First-principles data

According to r²SCAN, the N-Ti pair (N_{O}–Ti_{Hf}) in monoclinic hafnium dioxide (charge +3, on the O site with 3 Hf at 2.04 to 2.14 Å, atom: Ti with 6 O at 1.91 to 2.51 Å and 1 N at 1.99 Å, part of the defect) has a Bader charge of Ti (ground state) of 2.22 e.
According to PBEsol on r2SCAN geometries, Sb migration by the vacancy mechanism in NbN (P-6m2) (on N's site, paired with a vacancy of N) (remark: the same calculation in r2SCAN missed its lab check; a structure wasn't relaxed in its final electronic state) has an activation energy of diffusion at a fixed vacancy concentration of 3.51 eV.
According to HSE06 on r2SCAN geometries, a Zn atom (bonded to 5 O at 2.00 to 2.16 Å) in non-crystalline In-Zn oxide of metal composition In:Zn = 1:5 (sample 3, generated by quenching, no defect introduced) (remark: such values missed their lab check; a learned potential made the glass) has a quadrupole coupling C_Q of ⁶⁷Zn of 19.2 MHz.
According to optB88-vdW//rev-vdW-DF2, RhCl₃* → RhCl₂* + Cl* on Rh(111) precovered with 9.9 O/nm² (lateral cell area: 1.01 nm²) (remark: the same calculation in rev-vdW-DF2 missed its lab check on clean surfaces' barriers; the layer rearranges into a higher form than its reference, and a lower one may exist; the search may have missed a lower arrangement of the layer) has an activation barrier from the adsorbed reactant of 0.68 eV, a reverse activation barrier from the separately adsorbed products of 0.31 eV and an energy of the transition state relative to the gas-phase reactant of -1.80 eV.
According to optB88-vdW//rev-vdW-DF2, the reaction TiCpCl3* + H* → TiCpCl2* + HCl* on Al-terminated Al3Ti(110) precovered with 17.1 H per nm² (simulation cell of 1.4 nm² in the surface plane) (remark: the same calculation in rev-vdW-DF2 missed its lab check on clean surfaces' barriers; the layer rearranges into a higher form than its reference, and a lower one may exist; the search may have missed a lower arrangement of the layer; the clean surface's value is doubtful; it binds differently on the clean surface) has an energy of the transition state less that on the clean surface, both relative to the gas of 1.29 eV.
According to binary-encounter-Bethe (BEB) theory on G0W0 levels//ωB97X-D3(BJ), gaseous MeCHO (name: acetaldehyde) (remark: not checked against measurements) has an electron energy at the peak of the ionization cross section of 84 eV.
At the r²SCAN level, an O atom (bonded to 2 In and 2 Zn; 2.98 Å from the defect) at an O vacancy holding two H (charge +2; as one H on metal and a hydroxyl; the missing O was bonded to 2 Ga and 1 Zn; nearest metals Ga at 1.7 Å, Zn at 2.1 Å, Ga at 2.9 Å, Ga at 3.1 Å and Zn at 3.3 Å) in amorphous multicomponent oxide with In, Ga and Zn cations in a mole ratio of 1:2:1 (remark: not checked against measurements; a learned potential made the glass; includes a lasting rearrangement of the glass; without the cell's charged background, about 0.2 eV higher per unit of positive charge; with the core hole its sign may differ) shows an initial-state O 1s binding-energy shift (relative to its element's mean in the defect-free film) of -0.01 eV and an initial-state O 1s binding-energy shift (relative to the same atom without the defect) of 0.18 eV.
According to r2SCAN+rVV10, CHF3 on unpassivated, bare Pd(111) (molecular adsorption, coverage 0.95 nm⁻²) has a net Bader charge on the adsorbate of -0.04 e and a work function change on adsorption of 0.12 eV.
According to r2SCAN+rVV10//rev-vdW-DF2, the reaction I2* → 2 I* on Si-terminated MnP-type RhSi(011) (axes b < a < c) precovered with 8.8 Cl per nm² (simulation cell of 1.58 nm² in the surface plane) (remark: not checked against measurements) has a reaction energy (each species adsorbed separately) of -1.46 eV.
At the r2SCAN+rVV10 level, initially bare tetragonal SrTiO3(001), TiO2-ended, after adsorbing 7.4 HBr per nm² (1.21 nm² cell) (remark: a rebuilt layer, which a real surface needn't reach) shows a mean Br-Ti bond length (added Br bonded to 1 Ti) of 2.432 Å.
According to ωB97M-V/SMD//B3LYP-D4, the aqueous cleavage of the Ti-N bond of Ti(OH)3-NHTi(OH)3 (a cluster model of the oxidised surface of a nitride of Ti) by HO2⁻ (keeping its O-O bond) (3 further explicit waters, etchant at 1 mol/L, a path on which the metal first binds the new group) (remark: this method missed its lab check; in ωB97M-V/SMD it lies below a neighboring minimum, so is no barrier from that side; includes the metal's uptake of water; the metal may hold too few waters; forms with a further bridge, which can be much lower, were left out) has a Gibbs energy of the second transition state relative to the separated reactants (H transfer, 25 °C) of -67.4 kJ/mol.
At the HSE06 on r2SCAN geometries level, a Zn atom (bonded to 4 O; 2.53 Å from the defect) at interstitial H (charge +1; as a hydroxyl; nearest metals Zn at 2.2 Å, Zn at 2.5 Å, Ga at 2.7 Å, Zn at 2.7 Å and Ga at 2.8 Å) in amorphous Ga-Zn oxide (Ga:Zn = 1:1) (remark: such values missed their lab check; a learned potential made the glass; includes a lasting rearrangement of the glass) shows a quadrupole coupling C_Q of ⁶⁷Zn of 24.3 MHz.
At the rev-vdW-DF2 level, C adatom on Si-terminated tetragonal MoSi2(112) at a CO precoverage of 9.7 nm⁻² (simulation cell of 1.24 nm² in the surface plane) (remark: the surface itself rearranges; an adsorbed state may be short-lived; the layer has a lower arrangement that the search missed; may include a further rebuilding of the surface) shows a shortest bond from adsorbate C to surface Si of 1.80 Å.
At the LAK on r2SCAN geometries level, a Zn atom (bonded to 4 O; 2.20 Å from the defect) at interstitial H (charge -1; as a hydroxyl; nearest metals Zn at 2.2 Å, Zn at 2.4 Å, Ga at 2.4 Å, Zn at 2.7 Å and Zn at 2.8 Å) in amorphous multicomponent oxide with In, Ga and Zn cations in a mole ratio of 1:3:6 (remark: such values missed their lab check; a learned potential made the glass; metals trap two of the electrons, and in HSE06 such forms are almost never as stable as charge +1; includes a lasting rearrangement of the glass; the sign means little, as η is near 1) shows a quadrupole coupling C_Q of ⁶⁷Zn of -18.0 MHz.
At the r2SCAN on r2SCAN+rVV10 geometries level, a surface Ga atom (bonded to 5 O, and to Br of the adsorbate; 1.7 Å below the adsorbate-free surface's top heavy atom) beside reacted HBr (split into Br (on Ga) and H (on O)) on OH-covered β-Ga2O3(010) (terminal hydroxyl density 5.8 nm⁻², bridging hydroxyl density 5.8 nm⁻²) (adsorbed at a surface density of 0.73 × 10¹⁴ per cm²) (remark: other products may be lower) shows a Bader charge of Ga (ground state) of 1.93 e and a Bader charge of Ga (with the core hole, counting its charge) of 2.28 e.
According to RPBE on r2SCAN geometries, one impact of a neutral 15 eV Ar atom on rearranged form of amorphous Al2O3 with F (incident along the normal, aimed at a point 0.1 Å from the highest atom, which is F, on a line that passes 0.07 Å from F 1.3 Å above the top and 0.98 Å from Al at the top, slab at 0 K) (remark: not checked against measurements; one trajectory, not a mean; a learned potential made the glass) has a lasting energy change (of the relaxed slab and whatever left it, at rest, over the untouched slab and the free projectile) of 1.25 eV.
At the r2SCAN + T-matrix and Boltzmann transport level, an As dopant on a Zn site (As_{Zn}) in cubic zinc(II) selenide (1×10²⁰ cm⁻³ of defects in the +1 charge state, neglecting phonon-carrier scattering) (remark: this method missed its lab check on dopants that give free carriers; the defect's scattering is probably a little low) shows a mean phonon-defect scattering rate (0.5 THz) of 0.44 ns⁻¹, a mean phonon-defect scattering rate (1 THz) of 16 ns⁻¹, a mean phonon-defect scattering rate (1.5 THz) of 120 ns⁻¹, a mean phonon-defect scattering rate (2 THz) of 52 ns⁻¹ and a mean phonon-defect scattering rate (3 THz) of 24 ns⁻¹.
At the r²SCAN level, an O atom (bonded to 3 In at 2.05 to 2.22 Å) in non-crystalline In-Ga oxide of metal composition In:Ga = 1:1 (sample 6, generated by quenching, no defect introduced) (remark: such values missed their lab check; a learned potential made the glass) shows a quadrupole coupling C_Q of ¹⁷O of -3.90 MHz and a field-gradient asymmetry η of 0.62.
At the r2SCAN with HSE06 band edges level, interstitial P in cubic La2O3 (Ia-3) (in the growth that favours it most, with chemical potentials relative to the elements of -0.62 eV for P) (remark: a lower state may be missing; not checked against measurements) shows a formation energy with Fermi level at valence band top (charge -3) of 13.41 eV and a formation energy with Fermi level in mid gap of 1.05 eV.
At the ωB97M-V/SMD//B3LYP-D4 level, TS2 for cleavage of the Al–O bond of the Al2O3 model cluster AlCl2(H2O)-OAl(OH)2(H2O) by HF in water (3 further explicit waters, etchant at 1 mol/L, a path on which the metal first binds the new group; at this point: Al-O breaks) shows a Al-O Wiberg bond order (bond to the leaving group) of 0.09, an intrinsic atomic orbital charge on the central Al of 1.25 e and an intrinsic atomic orbital charge on the leaving O of -0.90 e.
According to HSE06, F on O's site next to a vacancy of Mg in MgO (Fm-3m) (charge +1, spin 1, about Cs symmetry, nucleus: O with 5 Mg at 2.12 to 2.23 Å, with the most spin) (remark: HSE06, which gave the structure, may spread the hole too far) has a net p spin on the atom (in its PAW sphere) of 0.615 electrons.
According to PBE0-D3(BJ)//ωB97X-D3(BJ), the gas-phase reaction Ru(C2H5)Cp(CO)2 + Si(CH3)(OSiH3)3 → Ru(CH3)Cp(CO)2 + Si(OSiH3)3(CH2CH3) (second reactant: a molecular model of a methyl; surface modeled: a low-k organosilicate) (remark: not checked against measurements; part of the path wasn't followed, so the barrier may be higher) has an activation enthalpy at 298 K (from separated reactants, singlet path) of 269.8 kJ/mol.
According to r2SCAN on HSE06 geometries, the Al-B pair (Al_{Si}–B_{Si}) in 4H-carborundum (#186) (4H polytype, charge -1, spin 1/2, on the hexagonal site of Si and the quasi-cubic site of Si, about Cs symmetry, nucleus: C with 4 Si at 1.88 to 1.89 Å, 2.95 Å from the atom with the most spin) (remark: in a test radical the isotropic part was over 25% off the all-electron value) has an isotropic ¹³C hyperfine coupling a of 15.4 MHz and an axial ¹³C hyperfine coupling b (A∥ = a + 2b) of 4.21 MHz.
According to r2SCAN+rVV10, the band of the scissor of CH2 bonded to C and O (2 modes per cell) at the reacting site after the step O-HfCl3* + glycol → O-HfCl2(OCH2CH2OH)* + HCl (earlier: HfCl4 binds at O-H and loses Cl as HCl) on α-cristobalite SiO2(101) with 4.9 single silanols per nm² (1.6 nm² cell) (remark: such values missed their lab check in r2SCAN+rVV10; the product may have lower forms) has a harmonic wavenumber (intensity-weighted mean) of 1487 cm-1.